Calculated properties

## HgPd [P213], r2SCAN structure
HSE06 hybrid DFT results
mean Fermi velocity: 8.42 ×10⁵ m/s

## silicon oxycarbide (amorphous, 9 at% C, 0 at% H, model formula Si42C10O64), reaction Si-O + HCl → Si-Cl + H-O of one molecule with one Si-O bond, at one 1.7 Å bond picked for a low transition state, with the attacked Si bonded to 3 O and 1 C, and the leaving O to 2 Si at an angle of 125° to the bond
r2SCAN on r2SCAN+rVV10 geometries results
remark: barely checked against measurements; the glass is a bond-switching model; probably about 0.2 eV too low, to judge by coupled cluster on molecules
transition-state energy (relative to the free gas and the empty glass): 0.57 eV
activation barrier (from the molecule's lowest state beside the bond): 0.80 eV

## (0001)-oriented wurtzite-type Al0.75Sc0.25N between Ti-terminated TiB2(0001) electrodes at zero bias, 8 cation planes thick, ordered alloy with zigzag chains of the rarer cation, AlB2-type TiB2 strained to fit the film, abrupt single-domain model
r2SCAN+rVV10 results
remark: not checked against measurements; the electrode is strained by up to 6.8%
out-of-plane polarization in the film's middle as a share of the bulk's: 102 %

## GaInO4Zn [P2/m], Sn incorporated on the In sublattice adjacent to the Ga vacancy, Ga and Zn ordered in rows, charge -1, spin 1/2, on the In site with 6 O at a mean 2.19 Å, about C1 symmetry, nucleus: O with 2 Ga at 1.91 Å and 1 Zn at 1.99 Å, 2.59 Å from the atom with the most spin
HSE06 hybrid DFT results
principal ¹⁷O hyperfine value (smallest in size): 0.08 MHz
principal ¹⁷O hyperfine value (middle in size): -0.24 MHz
principal ¹⁷O hyperfine value (largest in size): -21.7 MHz
core-polarization part of the isotropic ¹⁷O hyperfine coupling: 5.60 MHz

## antipolar o-HfO2 (Pbca), clamped to the polar phase's (101) plane at +1% biaxial strain, in its own lowest orientation
r2SCAN+rVV10 results
mean Bader charge of Hf: 2.73 e
mean Bader charge of O: -1.37 e

## gaseous WF2Cl3⁺, singlet, cation of: trichlorodifluorotungsten
ωB97X-D3(BJ) results
W-F distance (center to ligand): 1.822 Å
W-Cl distance (center to ligand): 2.178 Å
Cl-W-Cl angle: 120 degrees
Cl-W-F angle: 90 degrees
F-W-F angle: 180 degrees

## amorphous SiO2 after drying, with 1.4 free OH/nm² and exposed, strained Si centers, C atom (bonded to 2 H, C and N; one of 2 alike) of intact adsorbed trimethyl(pyrrolidino)silane, coverage 0.69 per nm²
HSE06 ΔSCF on r2SCAN+rVV10 geometries results
remark: its lab check passed, but had no case like this; one small patch, and a learned potential made the glass; the surface is metastable, as it has a lower form
core-level C 1s binding energy (from the vacuum level of the adsorbate-free surface, calibrated to one measured line): 291.88 eV

## Si(100)-(2×1), with one H on each dimer atom, etch step (*Si)SiF3 + HF(g) + H2O(g) → *SiH + H2O(g) + SiF4(g) (HF breaking the last Si-Si back bond, with H2O as the proton's relay; once the site has reacted with 2 HF), 1.18 nm² cell
r2SCAN+rVV10 results
Si-F distance at the transition state (a bond that the reaction forms): 1.62 Å
O-H distance at the transition state (a bond that the reaction forms): 1.00 Å
Si-H distance at the transition state (a bond that the reaction forms): 3.47 Å
F-H distance at the transition state (a bond that the reaction breaks): 1.59 Å
O-H distance at the transition state (a bond that the reaction breaks): 1.03 Å
Si-Si distance at the transition state (a bond that the reaction breaks): 2.98 Å

## fluorine substituting for oxygen in amorphous indium gallium zinc oxide (In:Ga:Zn = 1:3:6), at an O site originally bonded to Zn at 1.97 Å, Zn at 1.97 Å, Zn at 1.98 Å, Zn at 2.07 Å, Fermi level at the conduction band minimum, against ½F2 and ½O2
r2SCAN meta-GGA results
remark: a learned potential made the glass; not checked against measurements; one site in one model
formation energy (charge +1): -0.79 eV

## oxidative addition RhCl(PF3)(g) + HI(g) → RhHClI(PF3)(g)
ωB97X-D3(BJ) results
I-H distance (broken bond, in the product): 3.00 Å
I-H Mayer bond order (broken bond, in the product): 0.00
Rh-I distance (new bond in the product): 2.55 Å
Rh-I Mayer bond order (new bond in the product): 1.00
Rh-H distance (new bond in the product): 1.50 Å
Rh-H Mayer bond order (new bond in the product): 0.91

## CO on Mo(110) bearing a (2×1) half layer of O at threefold sites, coverage 0.89 per nm², intact
vdW-DF2 results
remark: not checked against measurements
adsorption energy (negative if bound): -0.83 eV

## bare m-WO3(001) surface, etch step COF2(g) → COF (on 1 O) + F (on 1 W) (COF2 breaking its C-F bond), 1.08 nm² cell
HSE06-D3(BJ)//r2SCAN+rVV10 results
remark: not checked against measurements; a higher saddle may lie on the way
activation barrier (from the adsorbed state): 1.61 eV
transition-state energy (relative to the separated reactants): 0.97 eV
reverse barrier: 0.45 eV
overall barrier (largest rise from any state to a later one): 1.61 eV

## a-Al2O3 functionalized with OH at 7.2 groups/nm², reacted atomic O (turned into HO2 (with OH from the slab, on Al)), coverage 0.90 per nm²
r2SCAN on r2SCAN+rVV10 geometries results
remark: one small patch, and a learned potential made the glass; the surface is metastable, as it has a lower form; other products may be lower
shift of the vacuum level by the adsorbate (relative to the adsorbate-free surface): 0.19 eV

## CaCdSn [P-62m], r2SCAN structure
r2SCAN + Boltzmann transport with a constant mean free path results
remark: this method missed its lab check; the mean Hall coefficient's sign depends on the scattering that is assumed
ordinary weak-field Hall coefficient at 295 K (negative if electron-like) (field along a): -50.9 ×10⁻¹⁰ m³/C
ordinary weak-field Hall coefficient at 295 K (negative if electron-like) (field along c): -53.3 ×10⁻¹⁰ m³/C
ordinary weak-field Hall coefficient at 295 K (negative if electron-like) (averaged over directions): -51.7 ×10⁻¹⁰ m³/C

## amorphous In-Ga oxide (In:Ga = 1:1), O atom (bonded to 1 In and 2 Ga at 1.87 to 2.07 Å), defect-free, quenched sample 3
r2SCAN with semicore states results
remark: such values missed their lab check; a learned potential made the glass
quadrupole coupling C_Q of ¹⁷O: 5.07 MHz

## reaction CH2CHCHCH2* + O* → CH2CHCCH2* + OH* on the Ru(10-15) surface
harmonic transition-state theory on optB88-vdW//rev-vdW-DF2 results
remark: the same calculation in rev-vdW-DF2 missed its lab check on barriers
log10 of the forward rate constant in s⁻¹ (200 °C, per site at unit coverages): -8.1
log10 of the forward rate constant in s⁻¹ (300 °C, per site at unit coverages): -4.4
log10 of the forward rate constant in s⁻¹ (400 °C, per site at unit coverages): -1.8
log10 of the backward rate constant in s⁻¹ (300 °C, per site at unit coverages): 2.2